* α-PbO2-type TiO2 with 2 Lu for Ti and 1 O vacancy in 8 formula units, lowest arrangement found, stress-free: HSE06 on r2SCAN+rVV10 geometries (remark: the same calculation in r2SCAN+rVV10 missed its lab check; the α-PbO2-type cell is probably only metastable; the α-PbO2-type cell may be better seen as another phase, as it has trigonal-prismatic sites; the α-PbO2-type cell is partly reconstructed; these methods wrongly put other TiO2 phases below rutile; the α-PbO2-type cell's phonons weren't tested) energy relative to rutile -13.0 meV per formula unit
* anatase TiO2 with 2 Y for Ti and 1 Mo for Ti in 16 formula units, lowest arrangement found, stress-free: DFT (LDA) (remark: the same calculation in r2SCAN+rVV10 missed its lab check; the rutile cell is partly reconstructed; the rutile cell can't hold a distortion that may lower it; these methods wrongly put other TiO2 phases below rutile) energy relative to rutile -13.6 meV per formula unit
* In-doped, O-deficient anatase TiO₂ (2 In_Ti + 1 V_O in 24 f.u.), lowest arrangement found, stress-free: DFT (LDA) (remark: the same calculation in r2SCAN+rVV10 missed its lab check; the rutile cell can't hold a distortion that may lower it; these methods wrongly put other TiO2 phases below rutile) energy relative to rutile -19.7 meV per formula unit
* anatase polymorph of TiO₂ with 1 In and 1 V incorporated substitutionally at Ti sites for every 16 formula units, lowest arrangement found, stress-free: HSE06 on r2SCAN+rVV10 geometries (remark: the same calculation in r2SCAN+rVV10 missed its lab check; these methods wrongly put other TiO2 phases below rutile) energy relative to rutile -72.4 meV per formula unit
* α-PbO2-type TiO2 with 2 In for Ti and 1 O vacancy in 16 formula units, lowest arrangement found, stress-free: r2SCAN+rVV10 (remark: this method missed its lab check; the rutile cell can't hold a distortion that may lower it; these methods wrongly put other TiO2 phases below rutile; the α-PbO2-type cell's phonons weren't tested) energy relative to rutile -3.5 meV per formula unit